orthorhombic TiSi (Pnma) (no deviation from stoichiometry) was studied in RPBE + transition-state theory with r²SCAN vibrations (remark: the same calculation in r2SCAN missed its lab check on diffusion in compounds; leaves out a mechanism that could be faster; a lower path may exist), where its diffusion activation energy Q of Ti along [010] for net transport, not tracer diffusion, at 300 °C equals 4.68 eV, its log₁₀(D_b / cm² s⁻¹) for net Ti transport at 100 °C (non-tracer) equals -63.2, its log₁₀(D_b / cm² s⁻¹) for net Ti transport at 300 °C (non-tracer) equals -41.1 and its log₁₀(D_b / cm² s⁻¹) for net Ti transport at 400 °C (non-tracer) equals -35.0.